Task: estimate the r²SCAN+rVV10 result for Sn on free-standing graphene with an O_4 divacancy (O substituting rim carbons) (remark: this method missed its lab check).
Answer: depth of the deepest binding site below the free-atom energy (positive if bound) 1.18 eV, transition-state energy for penetration relative to the free atom 0.78 eV, energy of the Sn atom at its global minimum site, bulk Sn as reference 2.21 eV, energy relative to bulk Sn at the transition state for passing through 4.17 eV, most favourable site energy, adatom on the perfect sheet taken as zero -0.72 eV and energy at the through-sheet saddle point with respect to an adatom on the defect-free sheet 1.24 eV

Task: estimate the ωB97M-V//ωB97X-D3(BJ) result for gaseous Si(NMe2)2(OH) (name: bis(dimethylamido)(hydroxo)silicon).
Answer: Si 3p contribution to the orbital from which the electron is removed in vertical ionisation 36 %, Si 3s contribution to the orbital from which the electron is removed in vertical ionisation 20 %, N 2p contribution to the orbital from which the electron is removed in vertical ionisation 19 %, O 2p contribution to the orbital from which the electron is removed in vertical ionisation 8 %, H 1s contribution to the orbital from which the electron is removed in vertical ionisation 4 % and C 2p contribution to the orbital from which the electron is removed in vertical ionisation 4 %

Q: What does RPBE give for the Al vacancy on Au-terminated fluorite AuAl2(100) (ideal cut, lowest-energy termination) (remark: not checked against measurements; its lowest form is 2 × Al vacancy plus Al adatom; a lower form of the defect may exist; this ideal face wouldn't be stable in equilibrium)?
A: The effective formation energy (stoichiometric bulk reference, 300 °C) is 0.28 eV.

Q: What does r²SCAN+rVV10 give for Pca2₁ Hf0.5Zr0.5O2 with 3.12% Ge on the cation sites (stress-free, one quasi-random Zr16Hf15GeO64 cell, single domain, axis 1 the long one and 3 along the polarization as counted from fluorite)?
A: The clamped-ion piezoelectric constant e33 is 0.62 C m⁻², the piezoelectric tensor component e33, internal-displacement contribution is -2.21 C m⁻² and the clamped-ion component C33 of the elastic tensor is 442 GPa.

Q: What does PBE0-D3(BJ) give for the gas-phase reaction CoBr2 → CoBr + Br?
A: The reaction enthalpy for bond cleavage at 298 K is 356.5 kJ mol⁻¹ and the reaction entropy at 298 K and 1 bar is 123 J/(mol K).

Q: What does LDA on r²SCAN+rVV10 geometries give for ferroelectric orthorhombic (Pca2_1) HfO2(111) sandwiched between short-circuited Cu(111) electrodes (6 cation planes thick, fcc Cu strained to fit the film, abrupt single-domain model, polarization counted from cubic fluorite) (remark: the same calculation in HSE06 missed its lab check; the electrode is strained by up to 6.2%; an electrode reconstructed)?
A: The Schottky barrier for electrons ΦBn (P away from the contact) is 1.55 eV, the n-type Schottky barrier with polarisation pointing towards the interface is 1.39 eV, the hole injection barrier at the electrode from which the polarization points away is 2.72 eV and the hole barrier Φh at the interface with positive bound polarization charge is 2.88 eV.

Q: What does DD-r²SCAN give for a rhodium-on-hafnium substitution in monoclinic HfO2 (P2_1/c) (net spin 1 μB at charge 0 and 0 μB at charge -1)?
A: The offset ΔQ of the potential energy curve minima for charge states 0 and -1 is 1.50 amu^½ Å and the maximum ionic displacement between the 0 and -1 charge states is 0.11 Å.

Task: estimate the RPBE result for S substituting for Al at the coincidence interface of Al-terminated θ-CuAl2(001) with Ti(0001) (one solute atom per 1.08 nm², matched at 3:15 surface cells, rotated by 15°, Ti strained by 0.1% and -3.6%) (remark: the same calculation in r2SCAN missed its lab check; an idealized interface, with no sites tried inside the Ti; the partner has distorted; a lower, rearranged form isn't counted; the interface was relaxed in a higher electronic state; the conductor would break within itself first).
Answer: Rice-Wang strengthening energy per solute atom (positive = strengthening, negative = embrittling), solute remaining on the Ti surface -1.69 eV

Q: What does r²SCAN+rVV10 give for Pca2₁ ZrO2 with 3.12% Ge on the cation sites (stress-free, one quasi-random Zr31GeO64 cell)?
A: The average Born effective charge of Ge is 4.46 e, the average Born effective charge of Zr is 5.37 e and the average Born effective charge of O is -2.67 e.

Task: estimate the r²SCAN on HSE06 geometries result for the oxygen-platinum pair (O_{i}–Pt_{Si}) in Si (charge +1, spin 1/2, about Cs symmetry, nucleus: O with 2 Si at 1.61 to 1.62 Å, part of the defect, 2.99 Å from the atom with the most spin) (remark: probably depends on the cell's size; in a test radical the isotropic part was over 25% off the all-electron value).
Answer: isotropic hyperfine parameter a for ¹⁷O -12.0 MHz and axial component of the ¹⁷O hyperfine tensor, (A∥ − A_iso)/2 -0.17 MHz

Task: estimate the r²SCAN+rVV10 on rev-vdW-DF2 geometries result for an ordered monolayer of the alcohol C4H10O (R-OH → RO* + ½ H2, R = butyl) on Co(0001) (clean surface) (3.81 molecules per nm², 1 per cell) (remark: not checked against measurements; uncertain by about 0.2 μB).
Answer: adsorbate-induced shift in the spin moment of the FM slab 0.4 μB per molecule

Q: What does RPBE//rev-vdW-DF2 give for an adlayer of atomic Zn on Ir(111) (1.03 nm² cell) (remark: not checked against measurements; lies above a mixture of thinner and denser layers in rev-vdW-DF2)?
A: The E_ads per adsorbate at 3.9 nm⁻² (average, negative = bound) is -1.30 eV, the E_ads per adsorbate at 5.8 nm⁻² (average, negative = bound) is -1.36 eV, the E_ads per adsorbate at 7.8 nm⁻² (average, negative = bound) is -1.36 eV, the E_ads per adsorbate at 9.7 nm⁻² (average, negative = bound) is -1.39 eV, the E_ads per adsorbate at 11.6 nm⁻² (average, negative = bound) is -1.39 eV and the E_ads per adsorbate at 13.6 nm⁻² (average, negative = bound) is -1.42 eV.

Q: What does transition-state theory on optB88-vdW//r²SCAN+rVV10 (no better than guessing on published processes) give for the initial uptake of bis(acetylacetonato)dioxomolybdenum after the inhibitor aniline (100 Pa; a full layer wherever it stays) on bare Mo(110) versus amorphous Si3N4 with 4.3 NH2 and 4.3 NH per nm² (precursor at 10 Pa) (remark: r2SCAN+rVV10 missed its lab check on sticking probabilities; first steps on ideal surfaces, not a film's selectivity; one patch of a glass that a learned potential made; the limits are for a further step that takes 1 s or no time; the slab has a lower form; this approach missed its lab check on selectivity; uptake on Mo(110) is rough; uptake on Si3N4 may be too low)?
A: The minimum log10 ratio of the uptake rate on Mo(110) to that on Si3N4 at 150 °C is -5.3, the minimum log10 ratio of the uptake rate on Mo(110) to that on Si3N4 at 350 °C is -6.1, the upper estimate of log10 of the uptake rate on Mo(110) relative to Si3N4 at 150 °C is 0.1 and the upper estimate of log10 of the uptake rate on Mo(110) relative to Si3N4 at 350 °C is -4.9.

Q: What does RPBE//rev-vdW-DF2 give for the surface reaction cyclo[CH2CHCHCHCHCH](ads) → C6H6(ads) + H(ads) on Mo(321) (remark: not checked against measurements)?
A: The ΔE_rxn (species adsorbed separately) is -0.58 eV.

Task: estimate the r²SCAN with semicore states result for an O atom (bonded to 1 In, 2 Ga and 1 Zn at 1.88 to 2.37 Å) in amorphous In-Ga-Zn oxide (In:Ga:Zn = 1:3:2) (defect-free, quenched sample 5) (remark: such values missed their lab check; a learned potential made the glass).
Answer: ¹⁷O quadrupole coupling C_Q (eQV_zz/h) 3.84 MHz

Task: estimate the B2GP-PLYP-D3(BJ)//ωB97X-D3(BJ) result for the CF3CH(CF2)OH + F⁺ + 2e⁻ channel in the electron ionization of gas-phase (CF3)2CHOH (parent molecule: hexafluoroisopropanol) (remark: this method's mean absolute error is over its lab check's limit).
Answer: thermochemical threshold Eth(0 K) 22.58 eV

Task: estimate the LDA on rescaled PBEsol geometries result for a (110)-oriented surface of NiSi2 (fluorite structure, unreconstructed, terrace ending in a whole Si-Ni-Si layer, vicinal to (111), lowest-energy edge termination in PBEsol at midway chemical potentials, whose least coordinated atom is Ni with 6 neighbours, stoichiometric) (remark: not checked against measurements).
Answer: surface energy γ 1.40 J m⁻²

Task: estimate the rev-vdW-DF2 result for SiOCH(CH2N(CH3)2)(CH3) adsorbed on Ni/Si-terminated NiSi(010) (axes b < a < c) (remark: this method missed its lab check).
Answer: formation energy with respect to gaseous CH4, NH3, H2O, SiH4 and H2 2.11 eV

Q: What does HSE06 ΔSCF on r²SCAN+rVV10 geometries give for a Cl atom (bonded to Ga of the surface) of the adsorbed product of the step MoO2Cl2 → MoO2Cl* + Cl* on clean GaN(10-10) (coverage 1.01 per nm²) (remark: its lab check passed, but had no case like this; the product may have lower forms)?
A: The Cl 2p3/2 core-level binding energy (CLBE, from the surface's pre-adsorption vacuum level, aligned to one measured peak) is 203.00 eV.

Task: estimate the DD-PBE0 on HSE06 geometries result for the vacancy-carbon pair (V_{N}–C_{N}) in AlN (charge -1, spin 1/2, about Cs symmetry, nucleus: N with 4 Al at 1.87 to 1.90 Å, 1.9 Å from the atom with the most spin, mean of 2 alike).
Answer: isotropic hyperfine parameter A_iso of ¹⁴N 15.2 MHz, ¹⁴N anisotropic hyperfine constant b (A∥ = a + 2b) 1.53 MHz, ¹⁴N nuclear quadrupole coupling constant -0.13 MHz and N↑ − N↓ in the atom's Voronoi cell 0.034 electrons

Task: estimate the DFT (LDA) result for layered hexagonal (held flat) GaN with Sc on 33.3% of the cation sites (clamped to the wurtzite phase's (0001) plane at +1% biaxial strain, one quasi-random Ga32Sc16N48 cell) (remark: not checked against measurements).
Answer: cell parameter a 3.302 Å and c-axis lattice constant 4.692 Å

Task: estimate the DFT-r2SCAN result for tetragonal P42/nmc ZrO2 with Sc substituting 12.5% of the cation sites and F substituting 6.25% of the anion sites (stress-free, one quasi-random Zr28Sc4O60F4 cell) (remark: the same calculation in r2SCAN+rVV10 missed its lab check; the tetragonal cell has distorted in this method).
Answer: ΔE relative to the polar Pca2_1 phase 34.5 meV per formula unit

Q: What does PBE0-D3(BJ)/SMD//B3LYP-D4 give for the aqueous cleavage of the Si-N bond of Si(OH)3-N(SiH3)2 (a cluster model of silicon nitride) by NH2OH (by its O) (3 further explicit waters, etchant at 1 mol/L, associative path) (remark: this method missed its lab check; in ωB97M-V/SMD it lies below a neighboring minimum, so is no barrier from that side)?
A: The Gibbs free energy change from the isolated reactants to transition state 3 (silicon–nitrogen bond scission) at 25 °C is 62.7 kJ mol⁻¹.

Task: estimate the B2GP-PLYP-D3(BJ)//ωB97X-D3(BJ) result for the process Co(OAc)2(g) + e⁻ → Co(OAc)(g) + OAc⁺(g, rearranged) + 2e⁻ (remark: not checked against measurements; spin-contaminated; an electronic state is unsure).
Answer: thermochemical threshold Eth(0 K) 12.80 eV

Task: estimate the RPBE//rev-vdW-DF2 result for the reaction CH3N(CH3)CH2CHN(CH3)CH3* → CH3N(CH3)CH2CH* + N(CH3)2* on Si-terminated CoSi2(111) (remark: not checked against measurements).
Answer: ΔE_rxn (species adsorbed separately) -1.07 eV

Q: What does ωB97M-V//ωB97X-D3(BJ) give for the gas-phase dissociative ionization e⁻ + Ta(NEtMe) → Ta⁺ + NEtMe + 2 e⁻ (remark: not checked against measurements; an atom's spin-orbit lowering may be too small)?
A: The thermochemical threshold Eth(0 K) is 11.08 eV.

Q: What does scalar-relativistic MP2 give for an isolated pair of neutral I and Lu atoms (lowest electronic state found, relative to the separate atoms) (remark: not checked against measurements)?
A: The pair potential V(r) at r = 1.2 Å is 129.5 eV, the pair potential V(r) at r = 1.3 Å is 87.22 eV, the pair potential V(r) at r = 1.4 Å is 59.57 eV, the pair potential V(r) at r = 1.5 Å is 40.84 eV, the pair potential V(r) at r = 1.6 Å is 27.20 eV and the pair potential V(r) at r = 1.8 Å is 10.55 eV.

Task: estimate the PBE0-D3(BJ)/SMD//B3LYP-D4 result for the aqueous cleavage of the Si-O bond of Si(CH3)3-OSiH3 (a cluster model of a low-k organosilicate) by HF with H3PO4 (3 further explicit waters, etchant at 1 mol/L, its parts already together, direct path with no adduct) (remark: this method missed its lab check; the change with temperature is unreliable).
Answer: lg(k/s⁻¹) per bond from Eyring theory at 80 °C and c(preassociated etchant) = 1 mol/L -3.6 and lg(k/s⁻¹) per bond from Eyring theory at 160 °C and c(preassociated etchant) = 1 mol/L -2.5

Q: What does transition-state theory on ωB97M-V//r²SCAN+rVV10 give for the reaction OH* + aniline → NHPh* + H2O on hydroxylated hexagonal La2O3(0001) slab with a surface OH concentration of 10.0 nm⁻² (1.20 nm² cell, gas at 10 Pa) (remark: r2SCAN+rVV10 missed its lab check on sticking probabilities; includes a rearrangement of the surface; the slab has a lower form; the surface has many forms, and lower ones may exist)?
A: The log10 of the net turnover frequency in s⁻¹ at 150 °C, neglecting competing reactions is -4.2, the log10 of the net turnover frequency in s⁻¹ at 250 °C, neglecting competing reactions is -2.8, the log10 of the net turnover frequency in s⁻¹ at 350 °C, neglecting competing reactions is -1.9 and the log10 of the net turnover frequency in s⁻¹ at 450 °C, neglecting competing reactions is -1.2.

Q: What does DFT-r2SCAN give for P on In's site in zinc-blende InAs (F-43m) (charge +2)?
A: The P off-site displacement Δr is 0.00 Å.

Task: estimate the DFT-r2SCAN result for an O atom (bonded to 1 In, 1 Ga and 1 Zn; to 2 In, 1 Ga and 1 Zn without the defect; 2.32 Å from the defect) at an O vacancy (charge 0; the missing O was bonded to 1 In and 2 Ga; nearest metals Ga at 1.2 Å, In at 1.9 Å, Ga at 2.1 Å, Ga at 3.3 Å and Zn at 3.4 Å) in amorphous In-Ga-Zn-O (In:Ga:Zn = 2:1:2) (remark: not checked against measurements; a learned potential made the glass; it may ionize in a larger cell; with the core hole its sign may differ).
Answer: O 1s XPS binding energy shift (initial-state approximation) referenced to the mean of all O sites in the defect-free film -0.16 eV and initial-state O 1s core-level binding energy shift relative to the same atom in the defect-free structure 0.00 eV

Task: estimate the ωB97M-V/SMD//B3LYP-D4 with no outer waters result for [WOF(OH)2(H2O)2] (solvent: water) (distorted octahedral, doublet).
Answer: W spin population 0.95